Ga4N2PAs (P3m1) by WC (remark: doubtful: it includes the strain energy of another functional's geometry) → ΔE_f -0.1 eV per atom
orthorhombic Ca2 Cd1 Se3 (Immm, #71) by DFT (PBEsol) (remark: without LO-TO splitting) → highest Γ-point phonon frequency 279 cm⁻¹
cubic BN by PBEsol0 → calculated E_gap 6.4 eV; vs observed: band gap 6.4 eV (cubic)
monoclinic Ca1 P3 (C2/m, #12), fixed BaP3 cell by DFT (r2SCAN) → calculated smallest direct gap 1.256 eV
tetragonal In6 Nb1 Sc4 Ti1 (I4/mmm, #139) by DFT (r2SCAN) (remark: doubtful: two programs disagree under PBEsol) → density of states within about 0.4 eV of the Fermi energy 0.535 states/eV per atom
rhombohedral Nb3 Se2 (R-3m, #166) by DFT (r2SCAN) (remark: without LO-TO splitting) → highest Γ-point phonon frequency 284 cm⁻¹
gamma-TiCu (P4/nmm, #129), strained +3% in shear between [100] and [001] by SCAN → density of states within about 0.2 eV of the Fermi energy 0.574 states/eV per atom, average v_F 3.847 10⁵ m/s
VNi2Zn (P4/mmm), on the lattice of VRu2Zn by vdW-DF-cx → density of states within about 0.2 eV of the Fermi energy 1.136 states/eV per atom, average v_F 2.394 10⁵ m/s, electron spin polarization in an energy window around E_F 15.44 %, maximum local spin moment 0.983 μ_B
orthorhombic Be1 Hf1 (Cmcm, #63) by hybrid DFT (HSE06) → density of states within about 0.2 eV of the Fermi energy 0.718 states/eV per atom, average v_F 3.983 10⁵ m/s
hexagonal Be1 Na1 P1 (P63/mmc, #194) by DFT (r2SCAN) → calculated E_gap 1.8 eV
monoclinic Ga2 S1 Se1 Te1 (Cc, #9) by DFT (r2SCAN) (remark: doubtful) → average electron effective mass 0.59 m0
tetragonal K1 Na1 Te2 Zn1 (I-4m2, #119) by DFT (PBEsol) → V/N 30 Å³/atom
rhombohedral Ag1 Ga2 Pt2 Zn2 (R-3m, #166) by DFT (LDA) → density of states within about 0.2 eV of the Fermi energy 0.287 states/eV per atom
CdI2-type ZrTe2, +1% strain applied along the [11-20] axis by r2SCAN+D3(BJ) → calculated E_gap 0.0 eV
tetragonal Ag1 Mn3 N1 (P-4m2, #115) by DFT (r2SCAN) → ΔE_f -0.3 eV per atom
orthorhombic Ge1 O4 Zr1 (Cmmm, #65), +3% biaxial strain parallel to (001), zero out-of-plane strain by GAM (remark: doubtful) → average high-frequency dielectric constant 5.060, mean long-wavelength refractive index 2.249
ScHf3N4 (Cmmm) by PET-OMat-S (machine-learned potential) → V/N 12 Å³/atom
N1 Ti1, +2.4% biaxial strain parallel to (111), zero out-of-plane strain by GFN1-xTB (tight binding) → strain energy 18.43 meV/atom, average in-plane stress (tensile positive) 11.54 GPa
tetragonal Cd1 La2 O2 (I4/mmm, #139) by hybrid DFT (HSE06) → C33 61.11 GPa, C44 13.46 GPa, Voigt-Reuss-Hill Poisson ratio ν_VRH 0.305, longitudinal sound velocity v_l (polycrystalline) 3.786 km s⁻¹, speed of sound (shear waves, polycrystal) 2.004 km s⁻¹, Debye temperature derived from elastic moduli 234.5 K
monoclinic ordered Sr0.25Ca0.75Ge (Cm, #8) by DFT (r2SCAN) → density of states within about 0.4 eV of the Fermi energy 0.365 states/eV per atom, highest Γ-point phonon frequency of the simulation cell 213.3 cm⁻¹, mixing energy relative to SrGe and CaGe in the Cmcm structure 12.02 meV/atom
chalcopyrite ZnGeP2, (001)-plane biaxial strain: -1.5% by DFT (r2SCAN) → cell parameter a 5.365 Å, unit-cell edge length c 10.87 Å, mass per unit volume 4.245 g/cm^3, mean NN distance 2.329 Å, min. Zn–1NN distance 2.343 Å, first-shell Zn bond distance (max.) 2.343 Å; vs observed: unstrained ZnGeP2 (chalcopyrite, I-42d): a = 5.465, c = 10.771 Å, density 4.17 g/cm³
orthorhombic Ag1 B1 Ti1 (Cmcm, #63), +2.4% biaxial strain parallel to (100), zero out-of-plane strain by MACE-MPA-0 (machine-learned potential) → strain energy 14.17 meV/atom, average in-plane stress (tensile positive) 6.798 GPa
Te (Fmmm) by HLE17 → density of states within about 0.4 eV of the Fermi energy 0.729 states/eV per atom
monoclinic Cd1 Cu1 Ga1 Se3 (Cm, #8) by DFT (PBEsol) → calculated E_gap 0.0 eV